[r2SCAN meta-GGA] zinc-blende GaAs [F-43m], Cl on As's site, charge 0 (remark: such values missed their lab check, which had only other elements; one k-point can split like atoms by about 0.3 eV): initial-state Ga 2p BE shift vs. the perfect crystal (avg. of 2 atoms, 2.4 Å from defect center) = 0.44 eV, initial-state Ga 2p BE shift vs. the perfect crystal (avg. of 2 atoms, 3.0 Å from defect center) = 0.20 eV, initial-state Ga 2p BE shift vs. the perfect crystal (avg. of 2 atoms, 3.9 Å from defect center) = 0.07 eV, initial-state Ga 2p core-level shift ΔE_B with respect to the perfect crystal for the atom at 4.4 Å from the defect centre = 0.03 eV
[r2SCAN meta-GGA] wurtzite GaN [P63mc], P on N's site, charge 0 (remark: such values missed their lab check, which had only other elements): initial-state Ga 2p BE shift vs. the perfect crystal (avg. of 4 atoms, 2.2 Å from defect center) = 0.09 eV, initial-state Ga 2p core-level shift ΔE_B with respect to the perfect crystal for the atom at 3.2 Å from the defect centre = 0.11 eV, initial-state Ga 2p core-level shift ΔE_B with respect to the perfect crystal for the atom at 3.7 Å from the defect centre = 0.05 eV